First-principles data

formula	symmetry	system	functional	remark	mean radial shift ⟨Δr⟩ of the defect's first neighbours (negative if inward) [Å]	largest displacement magnitude among host-lattice atoms [Å]
TiNbCo6	P-6m2	neutral vacancy on the Co sublattice (VCo) (site 1 of 2), simulation box of 24 atoms	PBEsol	-	-0.010	0.096
Y2Pd3Ga4Al	P-4m2	neutral Al antisite on the Ga site (AlGa) (site 1 of 3), simulation box of 30 atoms	r2SCAN	-	-0.011	0.017
PtAu4Ag	Cmmm	neutral vacancy on the Ag sublattice (VAg), simulation box of 36 atoms	r2SCAN	-	-0.061	0.126
Hf3ZrP4	P3m1	neutral vacancy on the P sublattice (VP) (site 2 of 4), simulation box of 32 atoms	r2SCAN	-	0.076	0.088
Sc4RhPdGa2	R-3m	neutral Ga antisite on the Sc site (GaSc) (next to 4 Ga, 1 Pd and 3 Rh), simulation box of 32 atoms	r2SCAN	-	-0.008	0.339
HfTa2NbC4	Pmm2	neutral vacancy on the Ta sublattice (VTa) (site 1 of 2), simulation box of 32 atoms	r2SCAN	-	0.056	0.065
Hf3CrCo8	R3m	neutral Cr antisite on the Co site (CrCo) (site 4 of 4), simulation box of 36 atoms	r2SCAN	-	0.014	0.040
La2Rh3Al	R-3m	neutral Rh antisite on the La site (RhLa), simulation box of 24 atoms	r2SCAN	-	-0.086	0.494
MgPd4Zn2Ga	P4/mmm	neutral vacancy on the Ga sublattice (VGa), simulation box of 32 atoms	r2SCAN	-	-0.021	0.107
MnRu2As	P4/mmm	neutral Mn antisite on the Ru site (MnRu), simulation box of 32 atoms	r2SCAN	doubtful	0.013	0.063
TaW3S5Se3	P1	neutral Se antisite on the S site (SeS) (site 2 of 5), simulation box of 24 atoms	r2SCAN+D3(BJ)	-	0.057	0.069
ScHf2NiCu2Al3	Amm2	neutral vacancy on the Sc sublattice (VSc), simulation box of 36 atoms	r2SCAN	-	-0.014	0.050
Y2IrPt3Al4	P-4m2	neutral Y vacancy, 40-atom cell	r2SCAN	-	-0.011	0.082
SrCrF4	I4/mcm	neutral Cr antisite on the Sr site (CrSr), simulation box of 24 atoms	HSE06	-	-0.094	0.434
Ti6Ru7Al16	Fm-3m	neutral Ru vacancy (site 1 of 2), 29-atom cell	r2SCAN	-	-0.012	0.367
MgTiZn2	P4/mmm	neutral Mg vacancy, 32-atom cell	r2SCAN	-	-0.090	0.186
YPd5Sn	P4/mmm	neutral vacancy on the Pd sublattice (VPd) (12-fold site), simulation box of 28 atoms	r2SCAN	-	-0.015	0.063
CaPt4Al6	P-6m2	neutral Al antisite on the Pt site (AlPt) (10-fold site), simulation box of 66 atoms	r2SCAN	-	0.062	0.164
Mg2HfSnO6	R3	neutral vacancy on the Hf sublattice (VHf), simulation box of 40 atoms	r2SCAN	-	0.195	0.274
Sc2HfGa5	I4mm	neutral vacancy on the Sc sublattice (VSc), simulation box of 64 atoms	r2SCAN	-	-0.084	0.242
YPdAs	P31m	neutral vacancy on the Pd sublattice (VPd), simulation box of 27 atoms	r2SCAN	-	0.001	0.076
Mg4CdZn3O8	P3m1	neutral Zn antisite on the Mg site (ZnMg) (site 4 of 4), simulation box of 48 atoms	r2SCAN	-	0.010	0.018
Y3Cu4Si2	C2/m	neutral vacancy on the Y sublattice (VY) (site 1 of 2), simulation box of 27 atoms	r2SCAN	-	-0.069	0.135
Y2Ge3	Immm	neutral vacancy on the Ge sublattice (VGe) (9-fold site), simulation box of 25 atoms	PBEsol	-	-0.074	0.607
Ba5Bi3O	Fmmm	neutral vacancy on the Bi sublattice (VBi) (site 3 of 3), simulation box of 36 atoms	r2SCAN	-	0.079	0.236
MgY3Ir2RhZn2	Amm2	neutral Rh antisite on the Y site (RhY) (site 1 of 2), simulation box of 36 atoms	r2SCAN	-	-0.130	0.246
YPd2Sb	P6_3/mmc	neutral vacancy on the Sb sublattice (VSb), simulation box of 32 atoms	r2SCAN	-	-0.046	0.093
ZrCuAl2	C2/m	neutral Cu-on-Al antisite, 36-atom cell	r2SCAN	-	-0.057	0.094
Nb2W3Mo2	R-3m	neutral vacancy on the W sublattice (VW) (next to 6 Mo and 2 W), simulation box of 28 atoms	r2SCAN	-	0.016	0.041
PtCu5Zn6	Immm	neutral vacancy on the Cu sublattice (VCu) (site 3 of 3), simulation box of 36 atoms	PBEsol	-	-0.036	0.112
Pt4Pd3Ni	C2/m	neutral Pd antisite on the Ni site (PdNi), simulation box of 32 atoms	r2SCAN	-	0.033	0.051
In3Ga3AsSb5	Cm	neutral In-on-Ga antisite (next to 4 Sb), 36-atom cell	r2SCAN	-	0.128	0.135